| Crystal | Space group | Functional | Shear modulus of elasticity [GPa] | Elastic modulus [GPa] |
|---|---|---|---|---|
| KBaHfNbO6 | F-43m | r2SCAN meta-GGA | 113 | 281 |
| NiPtGe | P4/nmm | r2SCAN meta-GGA | 44 | 124 |
| Hf4Zr2Sn3N4 | P3m1 | r2SCAN meta-GGA | 102 | 253 |
| Zr2Ge3 | Pmmn | r2SCAN meta-GGA | 69 | 175 |
| CsZrTe2 | R-3m | r2SCAN+rVV10 | 20 | 51 |
| Ni9Al6Si10 | Imm2 | r2SCAN meta-GGA | 88 | 224 |
| Ba3ScTi2O9 | Cmcm | r2SCAN+U | 63 | 164 |
| Li2NbNi9Cu2Sb4 | I4/mmm | r2SCAN meta-GGA | 39 | 103 |